Calculations on Mg(0001) on Ti2N(111) (anti-rutile structure) with r2SCAN+rVV10 yield a work of separation of 1.85 J/m^2, an effective work of adhesion min(W_sep, 2γ_metal) of 1.33 J/m^2, a contact angle θ of 0 deg and an interface spacing of 2.29 Å.

With r2SCAN+rVV10 with HSE06 band edges, we obtain for the Pmc21 AlInN2(010) [wurtzite (10-10)]/P-3m1 HfS2(0001) heterojunction an Ev(AlInN2) - Ev(HfS2) of 0.57 eV and an Ec(AlInN2) - Ec(HfS2) of 1.24 eV.

Calculations on Fd-3m ZrMo2(100) deposited on Amm2 BaTiO3(010) with r2SCAN+rVV10 (remark: this method failed a lab check: work of separation) yield a work of separation of 2.19 J/m^2.

With r2SCAN+rVV10, we obtain for the GaGeTe bilayer an interfacial normal stiffness of 36.4 GPa/nm, a shear stiffness Ks of 12.3 GPa/nm and an interlayer distance between facing atomic planes of 3.527 Å.